Sn2Zn2PSb3 (C2, No. 5)
functional: GGA-PBEsol
atomic volume: 28.6 Å^3/atom

(1 0 1) intermetallic Sr3Au2Sn surface (P4/mmm, No. 123), 7.2 Å thick
functional: r²SCAN
near-Fermi-level density of states (DOS, window half-width ≈ 0.2 eV): 0.463 states/eV per atom

strontium osmium oxide Sr2OsO6 (P-3, No. 147), neutral O self-interstitial, supercell size: 27 atoms, reference: pure elements
functional: MACE-MPA-0 (machine-learned potential)
E_f: 0.82 eV

lithium tantalum oxide Li2TaO3 (C2/m, No. 12), (0 1 0) facet, 4.4 Å thick
functional: HSE06
average nearest-neighbor distance ⟨dNN⟩: 1.932 Å
extent of the slab's atomic coordinates along the surface normal: 3.172 Å
shortest interatomic distance: 1.873 Å